First-principles data

r²SCAN predicts that Hf3N2O3 [Cm, monoclinic] has a C46 of -0.3 GPa.
r²SCAN gives In3MgPt4 [I4/mmm, tetragonal] a colour parameter L* of 82, a color coordinate a* of -1, a b* coordinate in CIELAB colour space of 12 and a C* of 12.
r²SCAN gives CaPdZn3 [Cmcm] an interband imaginary permittivity ε″ at 0.5 eV of 118, an interband imaginary permittivity ε″ at 0.75 eV of 66, an interband imaginary permittivity ε″ at 1 eV of 48, an interband imaginary permittivity ε″ at 1.25 eV of 27, an interband imaginary permittivity ε″ at 1.5 eV of 18 and an interband imaginary permittivity ε″ at 2 eV of 13.
r2SCAN+rVV10 predicts that BaLaMn2Se5 [P4/mmm, tetragonal] has a volume of 26.2 Å³ per atom.